Computed values

PBE0@PBE run on hexagonal ordered W₀.₅Mo₀.₅Te₂ [P6̄m2] finished: calculated band gap = 1.8 eV
DFT (LDA) run on tetragonal RuNi [P4/mmm], -1.5% [100] uniaxial strain finished: volume = 12 Å³/atom